Calculated properties

[r²SCAN] ZrWO4 (space group I41/amd): magnetic moment per atom = 0.00 Bohr magnetons per atom
[r2SCAN+U] RbFeP2O7 (space group P21/c): magnetic moment per atom = 0.00 Bohr magnetons per atom
[r²SCAN] Ca5Re2N6 (space group C2/c): magnetic moment per atom = 0.00 Bohr magnetons per atom
[r2SCAN+rVV10] ZrNbSe4 (space group P2/m): magnetic moment per atom = 0.00 Bohr magnetons per atom
[r²SCAN] Rh3In (space group Pm-3m): magnetic moment per atom = 0.00 Bohr magnetons per atom
[r²SCAN] Na2ZnO2 (space group P21/c): magnetic moment per atom = 0.00 Bohr magnetons per atom
[r2SCAN+rVV10] double perovskite Ba2InTaO6: magnetic moment per atom = 0.00 Bohr magnetons per atom
[HSE06] Na8Al6Si6O25 (space group P23): magnetic moment per atom = 0.00 Bohr magnetons per atom
[r²SCAN] cubic perovskite CaNbO3: magnetic moment per atom = 0.00 Bohr magnetons per atom
[r²SCAN] Li3TbAs2 (space group P-3m1) (remark: 4f moments left out): magnetic moment per atom = 0.00 Bohr magnetons per atom
[r²SCAN] K2LiMnH6 (space group P-3m1) (remark: the magnetic order is undecided): magnetic moment per atom = 0.20 Bohr magnetons per atom
[r²SCAN] Ti5GaSn3 (space group P63/mcm): magnetic moment per atom = 0.00 Bohr magnetons per atom
[r²SCAN] ScMnPt2 (space group P4/mmm): magnetic moment per atom = 0.00 Bohr magnetons per atom
[r²SCAN] YMoB4 (space group Pbam): magnetic moment per atom = 0.00 Bohr magnetons per atom
[r²SCAN] Ga2GeS (space group I-42d): magnetic moment per atom = 0.00 Bohr magnetons per atom
[r²SCAN] perovskite NaUO3: magnetic moment per atom = 0.00 Bohr magnetons per atom
[r2SCAN+U] SrCoF6 (space group R-3m): magnetic moment per atom = 0.00 Bohr magnetons per atom
[r²SCAN] LiH2PO4 (space group Pna21): magnetic moment per atom = 0.00 Bohr magnetons per atom
[r²SCAN] SiPN3 (space group P21): magnetic moment per atom = 0.00 Bohr magnetons per atom
[r2SCAN+U] Sr6Y3Cu8FeO22 (space group P2/m) (remark: the magnetic order is undecided): magnetic moment per atom = 0.12 Bohr magnetons per atom
[r²SCAN] Sc2MoO6 (space group P42/mnm): magnetic moment per atom = 0.00 Bohr magnetons per atom
[r2SCAN+rVV10] Zr3TaSe8 (space group R-3m): magnetic moment per atom = 0.00 Bohr magnetons per atom
[r²SCAN] Pr2Ni3Ge5 (space group Ibam) (remark: 4f moments left out): magnetic moment per atom = 0.00 Bohr magnetons per atom
[r²SCAN] LaBi2O4Cl (space group P21/c): magnetic moment per atom = 0.00 Bohr magnetons per atom